PET-OMat-S (machine-learned potential) gives the (110) surface plane of Fe2Co5Ni2Si in P4/mmm, tetragonal (5.2 Å thin film) a surface formation energy of 2.26 J m⁻². PBEsol predicts that the (110) surface plane of La4Ag3Cu in P4/mmm, tetragonal (10.5 Å thin film) has a surface formation energy of 0.81 J m⁻². EAM (force field) predicts that the (10-10) surface plane of MgNi3 in P63/mmc, hexagonal (8.9 Å thin film) has a surface formation energy of 0.70 J m⁻². r2SCAN+D4 predicts that the (100) surface plane of MgHg2Zn2Se5 in I-4m2, tetragonal (8.3 Å thin film) has a surface formation energy of 0.41 J m⁻².